Computed values

Within PBEsol, the (0001) facet of InCu3O2 (space group R-3m) (film thickness 13.1 Å) is found to have a conduction band minimum below the vacuum level of 3.8 eV.